Computed values

[ωB97M-V//ωB97X-D3(BJ)] gaseous BF2(NCMe), name: (acetonitrile)difluoroboron (remark: not checked against measurements): adiabatic EA = 1.10 eV
[PBE0-D3(BJ)//ωB97X-D3(BJ)] gas-phase dissociative ionization e⁻ + TiCl2(OMe)2 → TiCl(OMe)2⁺ + Cl + 2 e⁻ (remark: not checked against measurements): thermochemical threshold E_th(0 K) = 11.46 eV
[ωB97M-V/C-PCM//B3LYP-D4] formation of Si(CH₃)₃(OC(O)(CH₃)) and Si(OH)₄ from Si(CH₃)₃(OSi(OH)₃) and CH₃COOH in water, undissociated solutes at 1 mol L⁻¹ in pure water, no explicit solvent molecules (remark: checked against only a few measurements): free energy of reaction ΔG_r (T = 25 °C) = 18.7 kJ mol⁻¹
[B3LYP-D4/C-PCM] first transition state in the aqueous cleavage of the Si-N bond of Si(NH2)3-NHSiF3 (a cluster model of silicon nitride) by acid hydrolysis with H3O⁺, 3 further explicit waters, etchant at 1 mol/L, associative path; at this point: Si-O forms (remark: the vibrations don't confirm a saddle): length of the Si–N bond to the leaving group = 1.714 Å, silicon–oxygen separation along the forming bond = 2.714 Å, ∠(incoming group···central atom–leaving group) = 80 °
[transition-state theory on HSE06-D3(BJ)//r2SCAN+rVV10] NH₂/OH/NH-terminated a-Si₂N₂O (1.7, 3.4 and 3.4 groups/nm², respectively), etch step (*NH)2(*O)Si(OH) + HF(g) → (*NH)(*O)SiF(OH) + *NH2 (HF breaking the Si-N back bond, with a neighbouring group of the surface as the proton's relay), Si site with initial bond lengths Si-O 1.62, 1.66 Å and Si-N 1.70, 1.73 Å, breaking the 1.70 Å bond, 1.18 nm² cell (remark: r2SCAN+rVV10 missed its lab check on barriers; a higher saddle may lie on the way; its edge-sharing tetrahedra may be unusually reactive; one patch of a glass that a learned potential made; one site of one small amorphous model; the surface is metastable, as it has a lower form): log₁₀[r(1 Torr, 250 °C)/s⁻¹] for reaction from the gas phase (r per free site) = -5.6, log₁₀[r(1 Torr, 600 °C)/s⁻¹] for reaction from the gas phase (r per free site) = -2.4, log10 of the rate constant in s⁻¹ for reaction from the adsorbed state at 25 °C = -14.6, log10 of the rate constant in s⁻¹ for reaction from the adsorbed state at 250 °C = -3.0, log10 of the rate constant in s⁻¹ for reaction from the adsorbed state at 600 °C = 3.1
[rev-vdW-DF2 with HSE06 band edges] wurtzite CdSe in P63mc, H on Se's site, with the pure elements as reservoirs (remark: not checked against measurements): defect formation energy with E_F halfway between the VBM and CBM = 2.08 eV, most stable charge state with the Fermi level at midgap = 1 e
[LAK on r2SCAN geometries] underdense amorphous InGaZnO₄ of density 5.24 g/cm³, O atom (bonded to 2 In and 1 Ga; 3.34 Å from the defect) at an O vacancy holding one H (charge +1; as H on metal; the missing O was bonded to 1 In and 2 Zn; nearest metals In at 1.9 Å, Zn at 2.2 Å, Zn at 2.3 Å, Zn at 3.3 Å and In at 4.1 Å) (remark: such values missed their lab check; a learned potential made the glass; includes a lasting rearrangement of the glass): ¹⁷O quadrupole coupling constant (C_Q) = 3.22 MHz
[DFT-LDA] wurtzite AlN with 4.17% Mg and 4.17% Ti on the cation sublattice, relaxed lattice parameters and positions (zero stress), one Al₄₄Mg₂Ti₂N₄₈ SQS, no configurational averaging (remark: the same calculation in r2SCAN+rVV10 missed its lab check): optical dielectric constant normal to the c-axis = 4.65, out-of-plane optical dielectric constant (parallel to c) = 4.92
[HSE06-D3(BJ)//r2SCAN+rVV10] fluorinated monoclinic HfO2(-111), with 18.3 F per nm², reaction Hf* + F* + Ga(NMe2)3(g) → Hf(NMe2)* + GaF(NMe2)2(g) at a top Hf atom (originally bonded to already come out onto the surface, 6.3 Å from its site, and has 6 F), in a rebuilt form of the surface, 1.31 nm² cell (remark: not checked against measurements; the surface has many rebuilt forms, and lower ones may exist; the surface is metastable, as it has a lower form): reaction energy of ligand uptake = 0.17 eV
[scalar-relativistic ωB97M-V] free pair of neutral calcium and bismuth atoms, lowest state found, E(AB) − E(A) − E(B) (remark: not checked against measurements; lacks spin-orbit coupling, which matters here): interatomic potential at 1.1 Å = 139.2 eV, interatomic potential at 1.2 Å = 96.26 eV, interatomic potential at 1.3 Å = 67.02 eV, interatomic potential at 1.4 Å = 46.40 eV, interatomic potential at 1.5 Å = 32.10 eV, interatomic potential at 1.6 Å = 22.28 eV
[ωB97M-V//PBE0-D3(BJ)] gas-phase reaction Mo(NEt2)6 + NH3 → Mo(NH2)(NEt2)5 + HNEt2 (remark: not checked against measurements; a species has a lower, rearranged form; the barrier from the reactants' complex may be much higher): enthalpy of activation, ΔH‡, at T = 298 K for a single step, with separated reactants as the zero of enthalpy = 293.1 kJ mol⁻¹, ΔG^‡ at 298 K, 1 bar for one step, referenced to isolated reactants = 347 kJ mol⁻¹, ΔG^‡ at 500 K, 1 bar for one step, referenced to isolated reactants = 382 kJ mol⁻¹, ΔG^‡ at 700 K, 1 bar for one step, referenced to isolated reactants = 416 kJ mol⁻¹
[DFT (PBEsol)] Al-site Ru at the symmetric tilt grain boundary with (101) boundary plane and [010] tilt axis in θ-CuAl₂, Γ = 1/0.92 atoms/nm² (remark: not checked against measurements; a lower structure of the clean boundary exists): energy change on moving the solute from a substitutional site in bulk CuAl₂ to the most stable segregation site = -0.56 eV
[optB88-vdW//rev-vdW-DF2] reaction MoO2Br2(g) + H2(g) → Mo(s) + O2(g) + 2 HBr(g) (remark: this method missed its lab check, putting depositions too far uphill): reaction energy (electronic) = 5.74 eV, Gibbs free energy change at 200 °C for gaseous reactants and products each at 1 bar = 5.06 eV, Gibbs free energy change at 300 °C for gaseous reactants and products each at 1 bar = 4.92 eV, Gibbs free energy change at 400 °C for gaseous reactants and products each at 1 bar = 4.79 eV
[RPBE//r2SCAN+rVV10] NiCl₂(101̄4) surface with one added formula unit of NiCl₂, reaction Ni(CO)* + CO(g) → Ni(CO)2* at the added Ni atom (originally bonded to 4 Cl), surface unit cell of 1.44 nm² (remark: not checked against measurements; another spin state is close in energy; its electronic state is in doubt): reaction energy of ligand uptake = -0.62 eV
[ωB97X-D3(BJ)] gaseous TaO2Br⁺, doublet, cation of: bromodioxotantalum: shortest center-to-ligand Ta-O distance = 1.687 Å, longest center-to-ligand Ta–O distance = 1.842 Å, Ta–Br separation = 2.364 Å, ∠Br–Ta–O = 108 °, O-Ta-O bond angle = 98 °
[HSE06 hybrid DFT] Ni adsorbed on free-standing monolayer 1T-PtSe₂: upper end of the range of stable charges = 1 e, q_min (stable charge states) = -1 e
[DD-PBE0 on HSE06 geometries] sapphire (Al₂O₃), carbon replacing aluminum complexed with a hydrogen interstitial defect, charge +1, spin 1/2, about C1 symmetry, nucleus: O with 1 C at 1.38 Å and 3 Al at 1.97 to 2.17 Å, 1.38 Å from the atom with the most spin (remark: this charge is never the stable one): ¹⁷O isotropic hyperfine coupling constant = -16.1 MHz, ¹⁷O dipolar hyperfine coupling T (A∥ = a_iso + 2T) = -14.4 MHz, nuclear quadrupole coupling constant of ¹⁷O = -9.16 MHz, Voronoi spin population of the atom = 0.069 electrons
[B2GP-PLYP-D3(BJ)//ωB97X-D3(BJ)] gas-phase dissociative electron attachment e⁻ + hfac → CF3CCHC(O)CF3 + O⁻, parent molecule: the neutral radical of the hexafluoroacetylacetonato ligand (remark: not checked against measurements): thermochemical threshold E_th(0 K) = 3.83 eV
[harmonic transition-state theory on RPBE//rev-vdW-DF2] reaction Ti(CH3CH(CH3)O)2(NH2)* → Ti(CH3CH(CH3)O)(NH2)* + CH3CH(CH3)O* on N/Ti-terminated TiN(100): log10 k_f(200 °C) in s⁻¹ = -2.3, log10 k_f(300 °C) in s⁻¹ = 0.4, log10 k_f(400 °C) in s⁻¹ = 2.3, log10 of the reverse reaction rate per site in s⁻¹ at unit coverages and 300 °C = 5.8
[rev-vdW-DF2//r2SCAN+rVV10] AlN(10-10), with one F on each top Al and one H on each top N, after replacing 3.2 N per nm² by 3 F each, surface unit cell of 0.93 nm² (remark: a rebuilt layer, which a real surface needn't reach): surface-modification-induced change in vacuum level relative to the electrostatic potential at the slab center = 1.12 eV
[r2SCAN+rVV10] (Ga, V) co-doped TiO₂ in the α-PbO₂ structure (1 Ga and 1 V on Ti sites per 8 f.u.), lowest-energy configuration found, zero stress (remark: this method missed its lab check; these methods wrongly put other TiO2 phases below rutile; the α-PbO2-type cell's phonons weren't tested): total energy referenced to the rutile polymorph = -35.8 meV per formula unit
[r2SCAN+rVV10] bare tetragonal SrTiO3(001), TiO2-ended, etch step *TiF2 + HF(g) → *TiF2-F + H (on 1 O) (HF splitting its H-F bond; once the site has reacted with 2 HF), 1.21 nm² cell (remark: other bonds change too; the product isn't quite the equation's; the reference surface relaxed to a lower form): change in zero-point energy from the separated reactants to the product = 0.11 eV
[ωB97M-V/C-PCM//B3LYP-D4] aqueous cleavage of the Si-O bond of Si(OH)3-OH by HF with acetic acid, associative mechanism, 3 additional explicit waters, preformed etchant complex at 1 mol/L (remark: this method missed its lab check): relative Gibbs energy of the pre-reactive complex (25 °C, separated reactants as zero) = 31.3 kJ mol⁻¹, activation free energy from the separated reactants to the first transition state (Si–F bond formation) at 25 °C = 54.8 kJ mol⁻¹, ΔG of the first intermediate (adduct) vs. separated reactants at 25 °C = 36.3 kJ mol⁻¹, ΔG(separated reactants → adduct Int2) at 25 °C = 14.0 kJ mol⁻¹, Gibbs free energy of the third intermediate (adduct) relative to the separated reactants at 25 °C = 13.9 kJ mol⁻¹, Gibbs free energy change from the isolated reactants to transition state 3 (silicon–oxygen bond scission) at 25 °C = 21.3 kJ mol⁻¹
[DFT-LDA] wurtzite-phase Al₀.₇₅Sc₀.₂₅N in which arsenic occupies 2.08% of the anion positions, fully relaxed, single Al₃₆Sc₁₂N₄₇As SQS, single domain (remark: not checked against measurements): C11 = 319 GPa, C12 = 154 GPa, C13 = 130 GPa, C33 = 235 GPa, C44 = 99 GPa
[HSE06 on r2SCAN geometries] non-crystalline In–Ga–Zn oxide with [In]:[Ga]:[Zn] = 1:3:2, O atom (bonded to 3 Ga at 1.85 to 1.86 Å), defect-free, melt-quenched sample 7 (remark: such values missed their lab check; a learned potential made the glass): ¹⁷O quadrupole coupling constant (C_Q) = 5.79 MHz
[PBE0-D3(BJ)//ωB97X-D3(BJ)] gas-phase dissociation Zr(vinyl)Cl3 → Zr(vinyl)Cl2 + Cl (remark: not checked against measurements): bond dissociation energy at 0 K = 4.86 eV
[rev-vdW-DF2] CH₃C(CH)NC on the (111) surface of nickel: shortest C-Ni distance (adsorbate C, surface Ni) = 1.82 Å, shortest H-Ni distance (adsorbate H, surface Ni) = 1.80 Å, length of the longest C-N bond within the adsorbed species = 1.36 Å, maximum C–C bond distance in the adsorbate = 1.49 Å, length of the longest C-H bond within the adsorbed species = 1.15 Å
[a collision-limit estimate on PBE0-D3(BJ)] gas-phase reaction SeMe(OEt) → SeMe + OEt (remark: not checked against measurements): log10 of an upper bound on the high-pressure rate constant in s⁻¹ at 200 °C = -4.1, log10 of an upper bound on the high-pressure rate constant in s⁻¹ at 300 °C = -0.1, log10 of an upper bound on the high-pressure rate constant in s⁻¹ at 400 °C = 2.7
[r2SCAN ΔSCF on r2SCAN+rVV10 geometries] NH₂- and NH-covered beta-phase Si₃N₄(0001) (6.0 and 6.0 per nm², respectively), surface N atom (bonded to H and Si, and to Si of the adsorbate; donating an H bond to N; level with the adsorbate-free surface's top heavy atom) beside the adsorbed product of the step N-H* + Si2H6 → N-SiH3* + SiH4, coverage = 0.67/nm2 (remark: its lab check passed, but had no case like this; the product may have lower forms): binding energy E_b of the nitrogen 1s level with respect to the vacuum level of the surface without adsorbates (calibrated to one measured line) = 401.54 eV, N 1s binding energy shift relative to the substrate peak = 1.12 eV, initial-state N 1s chemical shift referenced to the substrate signal = 0.59 eV, final-state (screening) contribution to the N 1s binding energy shift from the substrate line = 0.53 eV
[r2SCAN meta-GGA] Si-for-C substitution in the near-interface region of the SiO₂/4H-SiC(112̄0) stack, site coordinated to 4 Si in the 4H-SiC layer, at a distance of 6.8 Å from interface 2 (remark: one site in one model; the same calculation in HSE06 missed its lab check): E_t − E_v (+1/0), 4H-SiC = 0.03 eV
[r2SCAN+rVV10] Si(110), with one H on each top Si atom, surface Si atom (bonded to H and 3 Si; 2.0 Å below the adsorbate-free surface's top heavy atom) beside reacted F2 (split into 2 × F (on Si)), coverage 0.80 per nm² (remark: other products may be lower): d(Si–H) = 1.49 Å, shortest Si–Si bond length = 2.34 Å, max. Si-Si bond distance = 2.35 Å
[HSE06 hybrid DFT] α-quartz O₂Si in P3₂21, arsenic replacing silicon complexed with fluorine replacing oxygen, global-minimum configuration found for each charge state (remark: not checked against measurements): lowest principal value of the elastic dipole tensor for q = -2, E_F = E_VBM (positive = expansive) = -2.8 eV, second-largest principal value of the elastic dipole tensor P_ij at q = -2 with the Fermi level at the valence band edge (positive sign for expansion) = 0.3 eV, largest principal value of the elastic dipole tensor in charge state -2 with the Fermi level at the VBM (positive for lattice expansion) = 8.1 eV